First-principles data

AlIn2Ga9N12 (Cm) / rev-vdW-DF2 (remark: doubtful: it includes the strain energy of another functional's geometry) / energy of mixing from InGa3N4 and AlGa3N4 in the Cm structure: -6.562 meV/atom
AlInGa6N8 (Cm) / MS2 (remark: doubtful: it includes the strain energy of another functional's geometry) / energy of mixing from InGa3N4 and AlGa3N4 in the Cm structure: 3.143 meV/atom